Computed values

the aqueous cleavage of the Ga-As bond of Ga(OH)2(H2O)-AsH2 (a cluster model of GaAs) by H3PO4, 4 further explicit waters, etchant at 1 mol/L, a path on which the metal first binds the new group
functional: ωB97M-V/SMD//B3LYP-D4
remark: this method missed its lab check; includes the metal's uptake of water; the metal may hold too few waters
ΔGPC relative to isolated reactants (T = 25 °C): -24.7 kJ/mol

the aqueous cleavage of the Si-Si bond of SiH(OH)-SiH2 in the ring SiH(OH)(SiH2)5 (a cluster model of amorphous silicon) by HF2⁻, 3 further explicit waters, etchant at 1 mol/L, associative path
functional: r2SCAN-D4/SMD//B3LYP-D4
remark: this method missed its lab check
ΔGPC relative to isolated reactants (T = 25 °C): -87.5 kJ/mol

the aqueous cleavage of the Ge-Si bond of GeH2(OH)-SiH3 (a cluster model of SiGe) by OH⁻ with N(CH3)4⁺, 3 further explicit waters, etchant at 1 mol/L, its parts already together, associative path
functional: LC-ωPBE-D3(BJ)/SMD//B3LYP-D4
remark: this method missed its lab check
ΔGPC relative to isolated reactants (T = 25 °C): -2.6 kJ/mol

reaction SiF3-SiH2SiH3 + F⁻ (Si-Si cleavage, aqueous, Si cluster model), with 3 extra explicit water molecules and 1 M etchant, via an associative route
functional: DLPNO-CCSD(T)/CBS//B3LYP-D4 plus ωB97M-V/SMD solvation
remark: this method missed its lab check
ΔGPC relative to isolated reactants (T = 25 °C): -126.6 kJ/mol

aqueous cleavage of the Si-As bond of SiF3-AsH2 (a cluster model of arsenic-doped silicon) by HF, with 3 extra explicit water molecules and 1 M etchant, via an associative route
functional: LC-ωPBE-D3(BJ)/SMD//B3LYP-D4
remark: this method missed its lab check; a structure keeps a stray imaginary mode
ΔGPC relative to isolated reactants (T = 25 °C): -68.5 kJ/mol

breaking of the Si-O bond in a cluster model of SiO2, SiF3-OSi(OH)3, on reaction with F⁻ in the aqueous phase, A-type (associative) path, +1 explicit H2O, 1 M etchant
functional: r2SCAN-D4/SMD//B3LYP-D4
remark: this method missed its lab check; with so few waters the separated reactants lie too high, so the etchant seems too reactive
ΔGPC relative to isolated reactants (T = 25 °C): -71.9 kJ/mol

the aqueous cleavage of the Si-N bond of Si(NH2)3-NH2 (a cluster model of silicon nitride) by acid hydrolysis with H3O⁺, 2 further explicit waters, etchant at 1 mol/L, associative path
functional: ωB97M-V/C-PCM//B3LYP-D4
remark: this method missed its lab check
ΔGPC relative to isolated reactants (T = 25 °C): -159.0 kJ/mol

the aqueous cleavage of the Si-O bond of Si(OSiH3)(OH)2-OSiH3 (a cluster model of SiO2) by H3PO4, 1 further explicit water, etchant at 1 mol/L, associative path
functional: ωB97M-V/C-PCM//B3LYP-D4
remark: this method missed its lab check
ΔGPC relative to isolated reactants (T = 25 °C): 33.2 kJ/mol

the aqueous cleavage of the In-N bond of InCl2(H2O)-NH2 (a cluster model of InN) by acid hydrolysis with H3O⁺, 3 further explicit waters, etchant at 1 mol/L, hydrolysis
functional: ωB97M-V/SMD//B3LYP-D4
remark: this method missed its lab check; includes the metal's uptake of water; the metal may hold too few waters
ΔGPC relative to isolated reactants (T = 25 °C): -19.6 kJ/mol

Si(OH)2-Si bond along an edge of a ten-atom silicon cage with H caps, as on Si(100), under aqueous H2O2/F⁻ oxidation, 3 additional explicit water molecules, 1 M preassociated etchant, stepwise oxidation
functional: ωB97M-V/C-PCM//B3LYP-D4
remark: this method missed its lab check
ΔGPC relative to isolated reactants (T = 25 °C): -515.9 kJ/mol

aqueous cleavage of the Si-N bond of Si(OSi(OH)3)(OH)2-NHSiH3 (a cluster model of nitride with silica on it) by HO2⁻ (keeping its O-O bond), with 3 extra explicit water molecules and 1 M etchant, via an associative route
functional: ωB97M-V/SMD//B3LYP-D4
remark: this method missed its lab check
ΔGPC relative to isolated reactants (T = 25 °C): -32.8 kJ/mol

wet-etch step in which the Ge-O bond of the SiGe oxide model Ge(OH)3-OSiH3 is acid-hydrolyzed with aqueous H3O⁺, with 4 extra explicit water molecules and 1 M etchant, via an associative route
functional: LC-ωPBE-D3(BJ)/SMD//B3LYP-D4
remark: this method missed its lab check; probably too high, as the hydronium must stay beside the bond
ΔGPC relative to isolated reactants (T = 25 °C): 36.3 kJ/mol